DFT results

## K2TaSnO6 (Fm-3m), neutral O interstitial, 30-atom cell
GGA-PBEsol results
remark: doubtful: the average over energy may be far from the value at the Fermi level itself, and can even change the other way
DOS near E$_F$ (about ±0.4 eV): 0.528 states/eV per atom

## Sc$_{16}$Zr$_2$As$_6$P$_9$S$_3$ (P$\bar{1}$), mid pair
r2SCAN+SOC results
DOS near E$_F$ (about ±0.4 eV): 0.246 states/eV per atom

## TiCu2Al (Fm-3m), Pt substituting for Cu, 1 in 16
revTPSS results
DOS near E$_F$ (about ±0.4 eV): 0.428 states/eV per atom

## Ag$_2$Au$_{10}$La (P$\bar{1}$), $\mathrm{Mg_{Ag}}$ defect, 1 out of 4
HSE06 results
DOS near E$_F$ (about ±0.4 eV): 0.263 states/eV per atom

## TaHf$_3$S$_4$Se$_4$ (Cm)
rVV10 results
DOS near E$_F$ (about ±0.4 eV): 0.295 states/eV per atom

## Pt$_2$LaSrP$_2$ (P$\bar{3}$m1)
GGA-PBEsol results
DOS near E$_F$ (about ±0.4 eV): 0.344 states/eV per atom

## TiZr$_2$Se$_3$Te$_3$ (Cm)
SCAN+rVV10 results
DOS near E$_F$ (about ±0.4 eV): 0.281 states/eV per atom

## Ga2NAs (Pm), P substituting for N (site 3 of 3), 1 in 6
HSE06 results
DOS near E$_F$ (about ±0.4 eV): 0.044 states/eV per atom